Simulation summary

Q: What does ensemble Monte Carlo (on r²SCAN's valleys corrected by HSE06) give for chalcopyrite magnesium silicon phosphide in I-42d?
A: The drift velocity of electrons at 100 kV/cm and 600 K is 0.97 10⁷ cm/s.

Task: estimate the strained cells' stresses (r²SCAN+rVV10) result for mercury sulfide in C2/c (temperature: 900, bands: hse06, carriers: electrons, doping: 19).
Answer: longitudinal modulus, as AMSET was given it 44 GPa

Q: What does r²SCAN+rVV10 give for ZnNa2GeSe4 in I-4?
A: The net magnetic moment is 0.00 μB/atom.

Q: What does DFT (r2SCAN) give for AlGaMgSiN4 in I-4?
A: The bulk modulus is 198 GPa.

Q: What does DFT (r2SCAN) give for RaGaSi5 in Pnma?
A: The density is 4.85 g/cm³, the energy above competing phases is 50 meV/atom, the cohesive energy is 4.09 eV/atom and the states at Fermi level is 0.13 per eV per atom.

Task: estimate the r²SCAN+rVV10 result for rubidium germanide in P-43n.
Answer: net magnetic moment 0.00 μB/atom

Q: What does DFT (r2SCAN) give for Ir6Ca4O19 in I23?
A: The shear modulus is 35 GPa and the Young's modulus is 93 GPa.

Q: What does DFT (PBEsol) give for AgPt2HfLi2 in P4/mmm?
A: The net magnetic moment is 0.00 μB/atom.

Task: estimate the DFT (r2SCAN) result for Ba2Re2O9 in Pnma.
Answer: bulk modulus 31 GPa

Task: estimate the r²SCAN, on the structure from r²SCAN result for monoclinic lithium metaborate.
Answer: electronic permittivity in r2SCAN 2.51

Task: estimate the DFT (r2SCAN) result for the (110) surface of CuAlTe2 in I-42d.
Answer: surface energy 0.39 J/m2

Task: estimate the Boltzmann equation in r²SCAN+rVV10 result for Mg3VS4 in I4/mmm (temperature: 300).
Answer: mean width of the phonons, as a share of their frequency, at 300 K by the Boltzmann equation in r2SCAN 1.00 % and share of the lattice thermal conductivity that is tunnelling between modes at 300 K by the Boltzmann equation in r2SCAN 2.29 %

Q: What does BSE on r²SCAN give for carbon tetrafluoride in I-43m?
A: The linear dichroism of the F K edge is 0.00 Mb and the depth of the F K edge's first peak under the conduction band by the Bethe-Salpeter equation is 5.5 eV.

Task: estimate the hybrid DFT (HSE06) result for B2AsP in I-42d (temperature: 300).
Answer: lattice thermal conductivity along c at 300 K by the Boltzmann equation in HSE06 290.59 W/(m K)

Task: estimate the r²SCAN+rVV10 result for MgLi2SiS4 in Pc.
Answer: formation energy -1.34 eV/atom

Q: What does DFT (r2SCAN) give for CdHgTe2 in R3m?
A: The lattice thermal conductivity along a at 300 K by the Boltzmann equation in r2SCAN is 1.33 W/(m K), the lattice thermal conductivity along b at 300 K by the Boltzmann equation in r2SCAN is 1.33 W/(m K), the lattice thermal conductivity along c at 300 K by the Boltzmann equation in r2SCAN is 1.18 W/(m K), the free path beyond which half of the heat is carried at 300 K by the Boltzmann equation in r2SCAN is 31.7 nm, the mean lattice thermal conductivity with one isotope of each element at 300 K by the Boltzmann equation in r2SCAN is 1.28 W/(m K) and the share of the heat-carrying phonons' scattering that is by four-phonon collisions at 300 K by the Boltzmann equation in r2SCAN is 41.8 %.

Task: estimate the r²SCAN+rVV10 result for Sr2TiGeO6 in P4/mmm.
Answer: formation energy -3.04 eV/atom

Q: What does phonons at Γ and the response to a field (r²SCAN) give for Sn5AuAg2P6 in Cm?
A: The static permittivity, as AMSET was given it is 21.3 and the polar phonon's effective energy is 14 meV.

Task: estimate the hybrid DFT (HSE06) result for silicon telluride in Cm.
Answer: net magnetic moment 0.00 μB/atom

Task: estimate the DFT (r2SCAN) result for Al3Zn3Ti2 in Pmmm.
Answer: density 5.19 g/cm³, energy above competing phases -6 meV/atom, cohesive energy 3.47 eV/atom and states at Fermi level 0.35 per eV per atom

Q: What does DFT (r2SCAN) give for Gd3Si3B in Imm2?
A: The largest atomic moment is 7.24 μB, the magnetisation is 0.00 T, the size of the spin polarisation at Fermi level is 0.00 % and the lead of parallel spins over the best other order is -11 meV per magnetic atom.

Task: estimate the a fit to the RPA's screening (on r²SCAN's bands) result for MgC2 in P42/mnm.
Answer: inverse range of the screening 1.33 Å⁻¹

Q: What does DFT (r2SCAN) give for Hf2Ni3LaCsTe6 in P31m?
A: The bulk modulus is 20 GPa.

Q: What does r²SCAN with the gap of HSE06, with independent particles give for AlIn3Se4 in P3m1?
A: The film's extinction coefficient k at 248 nm is 1.99 and the film's refractive index n at 248 nm is 2.83.